Computed values

pristine bixbyite-type In2O3(111), Hf atom (in Cl3Hf; bonded to 3 Cl, and to 3 O of the surface) of reacted HfCl4 (split into Cl3Hf (on In and O) and Cl (on In)), areal coverage of 0.56 per square nanometer | r2SCAN on r2SCAN+rVV10 geometries (remark: other products may be lower) | Q_Bader of Hf (ground state) 2.49 e | Bader charge on core-ionised Hf, counting the hole's positive charge 2.54 e | ΔN_Bader of the adsorbate (core-hole state minus ground state, overestimates charge transfer) 0.50
dissociation of adsorbed SiH3N(CH3)2 into adsorbed N(CH3)2 and SiH3 on Si-terminated Mo3Si(110) with 8.9 preadsorbed Cl atoms per nm², A = 1.35 nm² | rev-vdW-DF2 (remark: the surface itself rearranges; the layer rearranges into a higher form than its reference, and a lower one may exist) | d(N–Si) at the transition state for the bond being cleaved 2.30 angstrom | abs(ν_imag) at the TS, rigid slab 181 cm-1 | q_Bader(ads) at the TS -0.40 e | E_ZPE(TS) − E_ZPE(IS) 0.06 eV
amorphous In-Ga-Zn oxide (In:Ga:Zn = 2:1:1), Ga atom (neighbours O at 1.82, 1.88, 1.91 and 1.94 Å; nearest metal Zn at 2.89 Å; 2.55 Å from the defect) at interstitial H (charge +1; as a hydroxyl; nearest metals In at 2.5 Å, In at 2.5 Å, Ga at 2.5 Å, Ga at 2.5 Å and In at 2.9 Å) | r2SCAN meta-GGA (remark: such values missed their lab check; a learned potential made the glass) | ⁷¹Ga quadrupolar coupling constant C_Q -22.0 MHz | ηQ 0.28
SiF3N(CH3)2 adsorbed on Si/Ti-terminated Ti5Si3(0001) | rev-vdW-DF2 (remark: this method missed its lab check on binding energies; the program warned about an electronic state) | Gibbs free energy change on adsorption (harmonic) at 200 °C and 10 Pa -0.63 eV | Gibbs free energy change on adsorption (harmonic) at 300 °C and 10 Pa -0.33 eV | Gibbs free energy change on adsorption (harmonic) at 400 °C and 10 Pa -0.04 eV
alpha-quartz SiO2, (Ga_Si–Ge_Si) defect complex, charge 0, spin 1/2, about C1 symmetry, nucleus: O with 1 Si at 1.62 Å and 1 Ge at 1.71 Å, 2.8 Å from the atom with the most spin | r2SCAN on HSE06 geometries (remark: HSE06, which gave the structure, may spread the hole too far; in a test radical the isotropic part was over 25% off the all-electron value) | ¹⁷O isotropic hyperfine coupling constant -1.10 MHz | electron–nuclear dipolar coupling constant T for ¹⁷O (A∥ = A_iso + 2T) -8.07 MHz
MgO (Fm-3m, cubic), (B_Mg–B_Mg) defect complex, charge -1, spin 1/2, about C2v symmetry, nucleus: Mg with 6 O at 2.03 to 2.18 Å, 2.67 Å from the atom with the most spin, mean of 4 alike | HSE06 hybrid DFT (remark: the isotropic part lacks core polarization) | smallest-magnitude principal value of the ²⁵Mg hyperfine tensor 0.76 MHz | intermediate-magnitude principal value of the ²⁵Mg hyperfine tensor 0.95 MHz | ²⁵Mg HFC principal component Aii (largest in magnitude) 1.18 MHz
cubic rocksalt (B1) Al0.75Sc0.25N with calcium and titanium substituting 8.33% and 8.33% of the cations, respectively, stress-free, Al28Sc12Ti4Ca4N48 SQS supercell, one configuration | DFT (PBEsol) (remark: the same calculation in r2SCAN+rVV10 missed its lab check) | energy difference from the wurtzite phase, E − E_wurtzite 38.6 meV per formula unit
diamond cubic Si (Fd-3m, cubic), (Te_Si–C_i) defect complex, total magnetic moment 1 μB for q = +1 and 0 μB for q = 0 | DD-r2SCAN | mass-weighted lattice relaxation ΔQ between the +1 and 0 charge states 1.04 amu^½ Å | maximum atomic displacement between charge states +1 and 0 0.10 angstrom